TASK on r2SCAN geometries gives cubic SiC (3C, F-43m) with 3.12% of the carbon atoms replaced by manganese (1.5×10²¹ cm⁻³) (periodic array of neutral dopants, undoped r2SCAN lattice, site symmetry m, no SOC) (remark: not checked against measurements; another form is close in energy, and other methods may prefer it) a mean energy of the majority-spin Mn d level in the conduction band relative to the VBM of 3.90 eV, a bottom of the Mn d level in the majority-spin channel of the conduction band, relative to the valence band maximum of 3.07 eV, an E<sub>top</sub> − E<sub>VBM</sub> of the majority-spin Mn d resonance in the conduction band of 4.69 eV, a majority-channel occupation of the conduction-band Mn d level of 0.0 % and a Mn site-projected fraction of the majority-channel Mn d-like CB states of 33 %.